Computed values

With ωB97M(2)//PBE0-D3(BJ), we obtain for the gas-phase reaction Ta(nPr)Cl4 → TaHCl4 + propene (remark: not checked against measurements; the saddle lies below the separated products) a one-step enthalpic barrier at 298 K of 87.6 kJ/mol.